Computed values

Sr₃Zn₃Al (P-1, no. 2), neutral Zn monovacancy (next to 2 Zn), calculated in a cell of 28 atoms / HSE12 / density of states within about 0.4 eV of the Fermi energy: 0.531 states/eV per atom
GaAlS₂Se (Cmc2₁, no. 36) / HSE06+D3 / mass density: 3.750 g/cc / mean NN distance: 2.291 angstrom / cell parameter a: 3.701 angstrom / unit-cell parameter b: 19.28 angstrom / c-axis length: 5.955 angstrom / mean separation ⟨d⟩ between gallium and its 6 closest neighbors: 2.512 angstrom
C15 PuAl₂, Hf-on-Pu substitution, 1/16 substitution / r²SCAN (remark: doubtful: the cell isn't fully relaxed) / energy of substitution: -1.08 eV
Ag2CdSiSSe3 (Cm) / LDA / calculated min. direct gap: 0.336 eV
Zr2GaSb3 (P-4m2), W substituting for Zr, 1 in 8 / HSE / density of states within about 0.4 eV of the Fermi energy: 0.290 states/eV per atom
ScInN2 (Pmc21), (010) surface, 18.3 Å film / LDA / conduction band minimum below the vacuum level: 4.32 eV
Fr₃LuF₆ (I4/m, no. 87), neutral F monovacancy (4-fold site), 30-atom supercell, referenced to the pure elements / r²SCAN / ΔE_f: 6.50 eV
Sr5Ca2 (C2/c), (001) surface, 5.3 Å film / GGA-PBEsol / E_surf: 0.49 J/m^2
HfZrTa₂Ge₂ (I4mm, no. 107), Nb-on-Ta substitution, 1/10 substitution / GGA-PBEsol / energy of substitution: -0.17 eV
La₃ZnAlS₇ (P6₃, no. 173), Lu-on-La substitution, 1/12 substitution / HSE (remark: doubtful: the cell isn't fully relaxed) / calculated width of the largest electronic gap close to E_F: 3.382 eV / calculated highest occupied to lowest unoccupied eigenvalue gap: 3.382 eV
LiAg₃I₄ (I-42m, no. 121), neutral Ag monovacancy (site 2 of 2), calculated in a cell of 32 atoms / r²SCAN / average outward relaxation of the first-neighbor shell around the defect: -0.126 angstrom / maximum host-atom displacement: 0.148 angstrom
CsTcF6 (R-3m) / HLE17 / calculated energy band gap: 0.00 eV
Heusler MnPd₂Sn, (110) surface, film 8.9 angstroms in thickness / GGA-PBEsol / E_surf: 1.25 J/m^2
Cd2OSe (Cmc21) / LDA (remark: doubtful: it includes the strain energy of another functional's geometry) / formation energy: -0.83 eV per atom
K2Se5 (C2/m), (010) surface, 12.4 Å film / r²SCAN / E_surf: 0.29 J/m^2
PtAu (P6₃/mmc, no. 194), (10-10) surface, film 12.1 angstroms in thickness / HSE / density of states within about 0.4 eV of the Fermi energy: 0.498 states/eV per atom
CdHg₄Se₄Te (I-4m2, no. 119), (100) surface, film 6.6 angstroms in thickness / GGA-PBEsol / conduction band minimum below the vacuum level: 4.54 eV
TaVMnOs (I4/mmm, no. 139) / MACE-MPA-0 (machine-learned potential) / polycrystalline transverse sound velocity: 2.356 km s⁻¹ / Debye temperature from elastic constants: 326.7 K
Zr4Ti3SnO16 (Pmm2) / HSE / V/N: 11.8 Å³ per atom
BeZnS₂ (Pmn2₁, no. 31), (010) surface, film 7.2 angstroms in thickness / WC (remark: doubtful: it includes the strain energy of another functional's geometry) / E_surf: 0.58 J/m^2
BaMg₂O₃ (Immm, no. 71), (100) surface, film 7.1 angstroms in thickness / HISS / calculated min. direct gap: 4.595 eV
Ti₂InN MAX phase, (11-20) surface, film 6.1 angstroms in thickness / r²SCAN+SOC / work function: 3.47 eV
tetragonal palladium oxide (P4₂/mmc, no. 131), P-on-O substitution, 1/16 substitution / r²SCAN / energy of substitution: 0.96 eV
Ag₃SnSe₃ (R-3, no. 148), Ga-on-Sn substitution, 1/4 substitution / GGA-PBEsol / energy of substitution: 0.25 eV
W (tungsten) (Im-3m, no. 229), Gd substitutional, 1/32 substitution / PBEsol+U / spin polarisation near the Fermi level: -1.97 % / total magnetization of the cell: 6.988 μB / maximum local spin moment: 6.911 μB
Ru₂CuAl₆ (C2/m, no. 12), (100) surface, film 4.2 angstroms in thickness / MACE-MPA-0 (machine-learned potential) / E_surf: 1.52 J/m^2
BeZn₃Se₄ (I-42m, no. 121), B-on-Be substitution, 1/4 substitution / HSE / calculated width of the largest electronic gap close to E_F: 2.576 eV / calculated highest occupied to lowest unoccupied eigenvalue gap: 0.000 eV
Cd₃Hg₂S₄Se (I-4m2, no. 119) / GGA-PBEsol / modulus of rigidity (Hill average): 16.24 GPa / aggregate Young's modulus Y (VRH): 44.64 GPa / single-crystal elastic constant C11: 86.93 GPa / single-crystal elastic constant C12: 37.82 GPa / single-crystal elastic constant C13: 52.96 GPa / single-crystal elastic constant C33: 69.95 GPa
RuInO₄ (P2/c, no. 13), (001) surface, film 10.4 angstroms in thickness / HSE (remark: not the ground state) / magnetization M: 0.33 Bohr magnetons per atom
tetragonal calcium tungstate, (101) surface, film 14.2 angstroms in thickness / GGA-PBEsol / ionization potential: 6.17 eV
Mg₃In (P6₃/mmc, no. 194), neutral In on the Mg site, 24-atom cell, In-rich growth conditions / HSE (remark: doubtful: it includes the strain energy of another functional's geometry) / ΔE_f: -0.10 eV
TiZr₂Ga₂ (P4/mbm, no. 127) / r²SCAN / density of states within about 0.4 eV of the Fermi energy: 0.586 states/eV per atom / spin polarisation near the Fermi level: 7.86 % / modulus of rigidity (Hill average): 80.49 GPa / aggregate Young's modulus Y (VRH): 197.4 GPa / single-crystal elastic constant C11: 210.9 GPa / single-crystal elastic constant C12: 65.14 GPa